Simulation summary

compound & space group & system & method & remark & result & experiment \\
\hline
WCsF$_{7}$ & Pa$\bar{3}$ & - & r2SCAN+U & - & density 4.96 g/cm³; energy above competing phases -97 meV/atom & - \\
Pt$_{4}$Mg$_{3}$Li & P4/mmm & - & r²SCAN & - & bulk modulus 131 GPa & - \\
CaLa2HfO6 & R-3 & - & HSE & - & volume 14.8 Å³ per atom & - \\
VHfAs & I4/mmm & - & r²SCAN & - & net moment 0.00 μB per atom & - \\
CoFeSi & Pnma & - & GGA-PBEsol & - & volume 10.3 Å³ per atom & - \\
Zr$_{2}$Si & I4/mcm & - & RPBE & +1.36 eV and +1.13 eV on other faces & adsorption energy of H less that of OH by RPBE 0.93 eV & - \\
Zn$_{10}$Rh$_{18}$SiB$_{8}$ & P4/mbm & - & r²SCAN & - & net moment 0.00 μB per atom & - \\
CdZn3O4 & Pmn21 & - & the study of doping limits (r2SCAN, against HSE06's band edges) & - & p-type doping limit above the valence-band top 0.14 eV; n-type doping limit below the conduction-band bottom -1.73 eV; lower doping limit -1.73 eV & - \\
BiPd$_{2}$Th$_{2}$ & P4/mbm & neutral v$_\text{Th}$ & r²SCAN & - & change of the net moment by a vacancy 0.00 μB & - \\
Ti3Rh5 & Pbam & (041) surface & r²SCAN & on (041), O next to Ti, H to Rh and Ti & barrier to splitting adsorbed H2O in r2SCAN 0.27 eV; transition-state energy for splitting H2O in r2SCAN -0.739 eV; energy of H2O's fragments side by side in r2SCAN -2.05 eV & - \\
AlTcZr$_{2}$(110) & Fm$\bar{3}$m & - & r²SCAN & - & surface energy 1.76 J/m² & - \\
SnRu$_{63}$ & Fmm2 & element: Sn & r²SCAN & - & range of the isomer shifts of ¹¹⁹Sn's sites 0.00 mm/s; quadrupole splitting of ¹¹⁹Sn 0.21 mm/s & - \\
LiNbO3-type ZnSnO3 & R3c & - & HSE & - & calculated band gap 3.20 eV & band gap 3.4 eV \\
Nb$_{3}$ZrC$_{4}$ & Cmmm & - & r²SCAN & - & energy of formation -0.74 eV per atom & - \\
HfNa$_{2}$Se$_{3}$ & C2/m & - & r2SCAN with spin-orbit coupling & - & linear coefficient of the conduction edge's spin splitting in r2SCAN 0.00 eV Å; share of Rashba's pattern in the conduction edge's spins in r2SCAN 0.00 %; valley splitting of the valence edge in r2SCAN 0.000 meV & - \\
Ca$_{2}$SrO$_{3}$ & P$\bar{3}$m1 & neutral v$_\text{O}$ & r2SCAN with the RPA's correction & - & energy of a vacancy of O with the RPA's correction 7.24 eV & - \\